Simulation summary

formula & system & method & remark & thermodynamic transition level ε(+3/+2) relative to the valence band maximum of amorphous InGa$_3$Zn$_2$O$_8$ [eV] \\
\hline
carbon substituting for oxygen together with added hydrogen near the amorphous HfO$_2$/amorphous InGa$_3$Zn$_2$O$_8$ interface & 6.8 Å into the amorphous InGa3Zn2O8 from interface 2 & DFT-HSE06 & one site in one model; one charge is only metastable; includes a wider rearrangement of the stack; an unsure charge correction; this method missed its lab check & 4.07 \\